the (100) surface of β (C2/m) Ga2O3 (with water at a chemical potential of -1.0 eV from a free molecule's energy at 0 K, lowest termination found) was studied in r²SCAN+rVV10 (remark: not checked against measurements), where its surface energy equals 0.89 J/m² and its water coverage equals 0 H2O per nm².
Within HSE06 on r²SCAN geometries, an O atom (bonded to 4 In; 2.97 Å from the defect) at an O vacancy holding one H (charge +1; as H on metal; the missing O was bonded to 3 In and 1 Zn; nearest metals In at 1.8 Å, In at 2.0 Å, Zn at 2.2 Å, In at 2.4 Å and In at 3.4 Å) in amorphous In-Zn oxide (In:Zn = 5:1) (remark: such values missed their lab check; a learned potential made the glass; includes a lasting rearrangement of the glass) is found to have a quadrupole coupling C_Q of ¹⁷O of -2.94 MHz.
Within HSE06 ΔSCF, a Si atom (bonded to 1 P at 2.29 Å and 3 Si at 2.32 to 2.34 Å; bonded to the added P; 2.3 Å into the Si from the interface) at a Si dangling bond (backed by three Si, a model of the Pb1 centre) with P in place of the Si (charge 0; 0.9 Å into the Si from the interface) in a stack of Si4O5N2 on (001) silicon (remark: atoms' shifts narrowly missed their lab check; one small model of the interface; the frozen core made Si's shifts 12% too large in test molecules) is found to have a core-level Si 2p binding-energy shift (relative to the same atom without the defect) of 0.42 eV.
Within LDA on r²SCAN+rVV10 geometries, a vacuum-separated ZrO2 (001) slab containing 6 cation planes and constructed from the non-centrosymmetric orthorhombic structure (space group Pca2_1) (polar axis c, 1×2 cell, with 2 × (OH⁻ added on the positive face and H⁺ added on the negative face), doped with 1 Nb for Zr and 1 N for O per 53 Å² cell, dopants in the outermost cation layer at the polarization's positive face) (remark: not checked against measurements; includes a lasting rearrangement of the host) is found to have a solution energy (taking up monoclinic NbON and giving off monoclinic ZrO2) of -0.503 eV per Nb.
Within PBEsol on rescaled r²SCAN geometries, a free-standing 0.68 nm thick (112) film of NbAs in I41md (6 atomic layers, unlike faces with the top one Nb-terminated, with 3.2 Cl atoms/nm² adsorbed in an ordered layer on the top face) (remark: not checked against measurements) is found to have an adsorption energy per Cl atom (against ½ Cl2, negative if bound, without zero-point energy) of -3.29 eV.
Within HSE06 ΔSCF on r²SCAN+rVV10 geometries, an F atom (bonded to Xe, and to Ti of the surface) of intact adsorbed XeF2 on pristine anatase TiO2(101) (coverage 0.86 per nm²) (remark: not checked against measurements; at best metastable, as a reacted form is lower; less sure, as electrons probably drifted into a level that the hole pulls down) is found to have a core-level F 1s binding-energy shift (relative to F bonded to Xe in gaseous XeF2) of -0.19 eV.
Within HISS, an H interstitial near where Al2SiO5 meets the (0001) face of GaN (3.9 Å into the GaN from interface 1, the Ga face, (0001), of GaN against Al2SiO5, bonded to 1 N at charge +1, bonded to 3 Ga at charge -1) (remark: one site in one model; the H stays a proton, with its electrons on the stack's own atoms; its depth differs with its charge; the same calculation in HSE06 missed its lab check) is found to have an effective correlation energy U (charge 0) of -1.34 eV.
A substitutional F impurity at the O site adjacent to a substitutional Y impurity at the Ge site in alpha-quartz GeO2 in No. 152 (charge -1, spin 1/2, about C1 symmetry, nucleus: O with 2 Ge at 1.74 to 1.77 Å, 1.77 Å from the atom with the most spin) was studied in r²SCAN on HSE06 geometries (remark: this charge is never the stable one), where its quadrupole coupling eQVzz/h of ¹⁷O equals -7.17 MHz and its net spin on the atom (in its Voronoi cell) equals 0.063 electrons.
Within rev-vdW-DF2, the reaction AlCpCl* → Al(Cp)* + Cl* on Al/Cu-terminated θ-CuAl2(101) is found to have a Al-Cl distance in the transition state (breaking bond) of 3.06 Å, a magnitude of the transition state's imaginary frequency (rigid slab) of 50 cm-1, a net Bader charge on the adsorbate in the transition state of -0.19 e and a zero-point correction to the forward barrier of 0.01 eV.
An O atom (bonded to H and C; donating an H bond to O) of intact adsorbed HCOOH on adsorbate-free wurtzite-type ZnO(10-10) (coverage 0.75 per nm²) was studied in r²SCAN on r²SCAN+rVV10 geometries (remark: at best metastable, as a reacted form is lower), where its Bader charge of O (ground state) equals -1.18 e, its Bader charge of O (with the core hole, counting its charge) equals -0.93 e and its adsorbate's gain of Bader electrons with the core hole (which overstates the charge transfer) equals 0.32.
Al 5-atom cluster supported on TiN(111) with a complete F layer occupying the next layer of N sites (lowest form found, unreacted with the surface) was studied in RPBE (remark: the same calculation in r2SCAN+rVV10 missed its lab check; the intact adatom is only metastable; a larger cell may hold a lower, longer shape; rests on an intact structure that is metastable against reacting with the surface; an idealized termination), where its binding energy per atom against isolated adatoms (positive if bound) equals 0.68 eV and its energy to detach one atom as an isolated adatom equals 1.44 eV.
Within r²SCAN+rVV10, the reaction SnH4(g) → SnH3* + H* (dissociative adsorption) at two top atoms that face each other across a trough (bare Si and bare Si) on otherwise H-covered Si(110) (1.25 nm² cell) (remark: not checked against measurements) is found to have an adsorption energy before reaction (negative if bound) of -0.22 eV and a reaction energy (from the separated reactants to the product) of -2.70 eV.
HfF4(ads) → HfF3(ads) + F(ads) on HfN(100) with mixed Hf/N termination was studied in rev-vdW-DF2 (remark: this method puts whole depositions too far uphill), where its reaction energy (each species adsorbed separately) equals 0.37 eV.
the SiBrI3–MoSi2(110) adsorption system (tetragonal substrate, molybdenum/silicon surface termination) was studied in rev-vdW-DF2, where its zero-point energy change on adsorption equals 0 eV, its net Bader charge on the adsorbate equals -0.62 e, its work function change on adsorption (one adsorbate per 1.25 nm²) equals 0.57 eV and its highest harmonic wavenumber of the adsorbate equals 359 cm-1.
Within optB88-vdW//rev-vdW-DF2, the dissociation of adsorbed (CH3)3CNH2 into adsorbed (CH3)3CNH and H on Mo(110) with 2.3 preadsorbed Cp ligands per nm² (1.75 nm² cell) (remark: the same calculation in rev-vdW-DF2 missed its lab check on clean surfaces' barriers; any barrier to entering the layer is left out) is found to have an energy of the transition state relative to the gas-phase reactant of -0.38 eV.
the gas-phase dissociative ionization e⁻ + Sc(NMe2)2(OH) → Sc(NMe2)(OH) + NMe2⁺ (rearranged) + 2 e⁻ was studied in CCSD(T)//ωB97X-D3(BJ) (remark: not checked against measurements), where its thermochemical threshold energy at 0 K equals 9.60 eV.
GaEt3 adsorbed on bare AlN(10-10) (coverage 1.08 per nm², intact) was studied in r²SCAN+rVV10 (remark: at best metastable, as a reacted form is lower in r2SCAN+rVV10), where its net Bader charge on the adsorbate equals -0.31 e and its vacuum level shift on adsorption equals -0.78 eV.
Within r²SCAN+rVV10, the reaction O-H* + AlMe3 → O-AlMe2* + CH4 (first ligand exchange) on dried amorphous SiO2, with strained, exposed Si and 1.4 free OH per nm² (1.45 nm² cell) (remark: not checked against measurements; one patch of a glass that a learned potential made) is found to have an adsorption energy before reaction (negative if bound) of -1.04 eV, a reaction energy (from the separated reactants to the separated products) of -2.33 eV, a reaction energy (from the separated reactants to the adsorbed products, before desorption) of -2.43 eV and a desorption energy of the gaseous product of 0.10 eV.
An O atom (neighbours Zn at 1.89 Å (which has 4 O), Zn at 1.95 Å (4 O), Zn at 1.97 Å (4 O), Zn at 2.07 Å (4 O); 3.86 Å from the defect) at an O vacancy (charge 0; the missing O was bonded to 2 In and 2 Zn; nearest metals In at 1.5 Å, Zn at 2.0 Å, In at 2.5 Å, Zn at 2.5 Å and Zn at 3.3 Å) in amorphous In-Zn oxide (In:Zn = 1:5) was studied in r²SCAN with a full core hole (remark: such values missed their lab check; a learned potential made the glass; includes a lasting rearrangement of the glass), where its shift of the onset of the O K-edge absorption (relative to the same atom without the defect) equals 0.48 eV and its shift of the centroid of the O K-edge absorption (relative to the same atom without the defect) equals -0.13 eV.
Within ωB97M-V/SMD//B3LYP-D4, Si–Si backbond rupture by NH2O⁻ in an aqueous medium at a Si(100) site modeled as SiHF-Si on an edge of a Si10 cage with H termination (3 further explicit waters, etchant at 1 mol/L, associative path) (remark: this method missed its lab check; the change with temperature is unreliable; another path, with a much lower barrier, may be taken instead) is found to have a Gibbs energy barrier at 80 °C (largest rise from the reactants or any minimum reached first) of 54.9 kJ/mol and a log10 of the Eyring rate per bond in s⁻¹ (80 °C, 1 mol/L of etchant) of 4.8.
Within HSE06 on r²SCAN geometries, a Zn atom (bonded to 3 O; to 4 O without the defect; 2.94 Å from the defect) at interstitial H (charge -1; as H on metal; nearest metals Zn at 1.7 Å, In at 1.9 Å, Zn at 2.9 Å, Zn at 3.4 Å and Ga at 3.5 Å) in amorphous In-Ga-Zn oxide (In:Ga:Zn = 2:1:3) (remark: such values missed their lab check; a learned potential made the glass; usually not the lowest form at this charge; includes a lasting rearrangement of the glass) is found to have a quadrupole coupling C_Q of ⁶⁷Zn of 54.8 MHz.
Within r2SCAN, a substitutional Y impurity at the Al site adjacent to an O vacancy defect in α-Al2O3 (net spin 0 μB at charge +2 and 1 μB at charge +1, in a metastable form at charge +1) (remark: such barriers missed their lab check, and real ones can be far lower) is found to have a classical capture barrier from the configuration-coordinate curves (electron capture at charge +2) of 1.63 eV, a Marcus capture barrier (electron capture at charge +2) of 1.38 eV, a classical capture barrier from the configuration-coordinate curves (hole capture at charge +1) of 0.45 eV and a Marcus capture barrier (hole capture at charge +1) of 0.40 eV.
Within PBEsol on HSE06 geometries, W on Hf's site next to interstitial H in HfZrO4 in Pc (polar orthorhombic phase, Hf and Zr in alternate (001) planes, charge -2, spin 1/2, about C1 symmetry, nucleus: Zr with 7 O at 2.05 to 2.22 Å, 3.44 Å from the atom with the most spin) (remark: hardly checked against measurements for such a metal; the isotropic part is numerically unsure by about 3 MHz; the isotropic part lacks core polarization) is found to have an isotropic ⁹¹Zr hyperfine coupling a of -12.0 MHz.
Within PBEsol, the Al_4 cluster on a 1T-SnS2 monolayer (lowest form found, unreacted with the surface) (remark: the same calculation in r2SCAN+rVV10 missed its lab check; rests on an intact structure that is metastable against reacting with the surface; the flat form isn't level) is found to have an energy per atom relative to the bulk metal of 0.53 eV, a binding energy per atom against free atoms (positive if bound) of 3.28 eV and an energy to split into adsorbed clusters of 2 and 2 atoms of 1.60 eV.